When the (11-20) facet of Hg2SSe (P3m1, #156) (6.4 Å thick) is calculated with GGA-PBE, the E_vac − E_VBM is 5.61 eV. We ran PBE0@PBE on CdAl2S2O2 (Imma) and found that its calculated energy gap is 2.81 eV. When the (101) facet of Ta2Si (ditantalum silicide) (I4/mcm, #140) (9.7 Å thick) is calculated with GGA-PBE, the density of states within about 0.2 eV of the Fermi energy is 0.833 states/eV per atom. When Ti at the Zr position in Zr2V3Fe (R-3m, #166) (1-in-8 replacement) is calculated with GGA-PBEsol, the density of states within about 0.4 eV of the Fermi energy is 0.981 states/eV per atom. When the neutral Si vacancy (site 5 of 8) in SnSi4 (Cm, #8) (supercell of 30 atoms, under silicon-rich conditions) is calculated with SCAN (remark: doubtful: it includes the strain energy of another functional's geometry), the E_f is 3.69 eV. We ran r²SCAN on a neutral Sc vacancy (site 1 of 3) in Sc5InN6 (P-3m1) (36-atom cell, from the pure elements) and found that its E_f is 10.23 eV. We ran GGA-PBEsol on the (010) surface of PbSi2Ge3 (Imm2) (12.2 Å film) and found that its surface formation energy is 1.05 J/m². When the (110) facet of WMn2Sn (Fm-3m, #225) (6.5 Å thick) is calculated with GGA-PBE (remark: doubtful), the work function is 4.50 eV.